Computed values

orthorhombic FeB [Pnma, orthorhombic] (ferromagnetic (010) planes stacked antiferromagnetically) was studied in r2SCAN, where its magnetization M equals 0.00 Bohr magnetons per atom. As measured, FeB (Pnma) has a saturation moment per atom of 0.56 μB (extrapolated to 0 K).
Within rev-vdW-DF2, trigonal Re₂Nb₂S₅Te₃ [P3m1, trigonal] is found to have an E_form of -0.59 eV per atom.
Al2B2P3As [P3m1] was studied in HSE06, where its calculated VBM–CBM gap equals 0.80 eV.
CO2-III [Cmce] (at 6 GPa) was studied in DD-RSH-CAM, where its calculated VBM–CBM gap equals 11.82 eV.